According to r²SCAN+rVV10, the (102) surface of Zn2TeSe [I-42d] (ending in Zn over Zn2Te2Se2) has a Zn surface-atom displacement along the outward normal, referenced to the slab center of -0.53 Å.
At the r²SCAN level, LaMgPd2Ge2(10-10) [P-3m1, #164] (terminated by half a plane of LaMg, with PdGe beneath) shows a La surface-atom displacement along the outward normal, referenced to the slab center of -0.41 Å and a Mg surface-atom displacement along the outward normal, referenced to the slab center of -0.18 Å.
According to r²SCAN, KNbS2(10-10) [P63/mmc, #194] (terminated by half a plane of KNb, with S beneath) has a K surface-atom displacement along the outward normal, referenced to the slab center of 0.26 Å and a Nb surface-atom displacement along the outward normal, referenced to the slab center of -0.34 Å.
According to r²SCAN, ordered In0.5Ga0.5N(101) [I-42d, #122] (terminated by half a plane of N, with In beneath) has a N surface-atom displacement along the outward normal, referenced to the slab center of 0.06 Å.
At the r²SCAN level, the (10-12) surface of LaTiSbO6 [P-31c] (ending in 2 O over 2 O and TiSb) shows an O surface-atom displacement along the outward normal, referenced to the slab center of -0.04 Å.
At the r²SCAN level, β-Cu2P2O7(11-1) [C2/m, #12] (O-terminated, with O beneath) shows an O surface-atom displacement along the outward normal, referenced to the slab center of -0.48 Å.
At the r²SCAN level, the (100) surface of A15 Ti3Ir [Pm-3n] (ending in half a plane of Ti2Ir over Ti) shows a Ti surface-atom displacement along the outward normal, referenced to the slab center of -0.28 Å and an Ir surface-atom displacement along the outward normal, referenced to the slab center of -0.30 Å.
At the r²SCAN level, the (010) surface of Ti3AlN [Cmcm] (ending in half a plane of Al over 2 Ti) shows an Al surface-atom displacement along the outward normal, referenced to the slab center of -0.04 Å.